compound; symmetry; system; theory; result
Ba1 Cd1 Mo1 O6 Sr1; R3̄; -; r²SCAN+rVV10; "electrons' distance to the next band at their edge 0.10 eV; holes' least distance to the next band, among the states near their edge 0.01 eV; hole mass in the lightest direction 1.26 mₑ; hole mass in the heaviest direction 1.30 mₑ; distance from the holes' edge to the other spin's 0.00 eV; holes' distance to the next band at their edge 0.08 eV"
ScHfBi2; P-3m1; (10-10) surface; RPBE; adsorption energy of N by RPBE -1.02 eV
YNiGe; Imm2; -; DFT (r2SCAN); net magnetic moment 0.00 μB/atom
RuCu; P4/nmm; -; DFT (r2SCAN); net magnetic moment 0.00 μB/atom
C1 Ca1 La2 O6; P6̄2m; -; DFT (r2SCAN); formation energy -3.03 eV/atom
MgZnSnIrSbO8; P21; -; DFT (r2SCAN); net magnetic moment 0.00 μB/atom
Au2 Hg1 Ni12 Sn5; Fmm2; -; r²SCAN+rVV10; net magnetic moment 0.00 μB/atom
Fe2P-type Pt2Ge; P-62m; (11-21) surface; BEEF-vdW, on RPBE's structures; "adsorption energy of O by BEEF-vdW 1.32 eV; adsorption energy of OH by BEEF-vdW 0.17 eV; adsorption energy of O less that of OH by BEEF-vdW 1.15 eV"
Nb1 Pd2 Pt1; I4̄m2; -; DFT (r2SCAN); "density 13.53 g/cm³; energy above competing phases -3 meV/atom; cohesive energy 5.64 eV/atom; states at Fermi level 0.39 per eV per atom"
Cd1 Ge1 In2 N4; Pc; -; DFT (r2SCAN); computed band gap 0.42 eV
O10 Ru1 Ti4(1 0 0) surface; P4₂/mnm; -; DFT (r2SCAN); surface energy 1.09 J/m2
LiCuZnTe2; Cm; no spin; hybrid DFT (HSE06); formation energy -0.61 eV/atom
Li1 N4 Ta1 Zr2; P4/mmm; -; DFT (r2SCAN); "density 8.11 g/cm³; energy above competing phases 71 meV/atom; cohesive energy 6.58 eV/atom; states at Fermi level 0.17 per eV per atom"
Ba3 Bi3 Ca2; P6₃/mcm; face: (0 0 1); a learned potential, on slabs that it relaxed and DFT didn't; "mean surface energy of the equilibrium shape, from slabs that a learned potential relaxed and DFT didn't 0.52 J/m²; share of the equilibrium shape on its main form of face, from slabs that a learned potential relaxed and DFT didn't 46 %; flatness of the equilibrium shape, from slabs that a learned potential relaxed and DFT didn't 1; elongation of the equilibrium shape, from slabs that a learned potential relaxed and DFT didn't 1; sphericity of the equilibrium shape, from slabs that a learned potential relaxed and DFT didn't 0.94; share of the equilibrium shape on {001}, from slabs that a learned potential relaxed and DFT didn't 12 %"
As4 Sc3 Zr1; Pm3̄m; -; DFT (r2SCAN); "shear modulus 68 GPa; Young's modulus 167 GPa"
Fe8 Ga1(224̄3) surface; R3̄; -; DFT (r2SCAN); work function 3.75 eV
K2 Pd1 Si1 Te4; I4/mcm; -; r²SCAN+rVV10; "density 4.79 g/cm³; energy above competing phases 21 meV/atom; cohesive energy 3.32 eV/atom"
Au3 Pt10 Zn9; C2/m; -; DFT (r2SCAN); net magnetic moment 0.00 μB/atom
Co2 O3; I4₁/amd; -; r²SCAN+U; net magnetic moment 0.00 μB/atom
Mo5As4; I4/m; -; DFT (r2SCAN); net magnetic moment 0.00 μB/atom
Ag1 Bi4 O10 Re1; P1̄; -; hybrid DFT (HSE06); volume 14.7 Å³/atom
ScTi4C5; I4/m; (310) surface; DFT (r2SCAN); surface energy 1.70 J/m2
Ga3 In1 Sb4; P4̄3m; H interstitial (Hᵢ); the study of a defect (r²SCAN+rVV10, against HSE06's band edges); defect's formation energy in mid-gap, under the growth that favours it 1.90 eV
Ag1 Bi1 K4 Se1(1 0 0) surface; Imma; -; r²SCAN+rVV10; surface energy 0.33 J/m2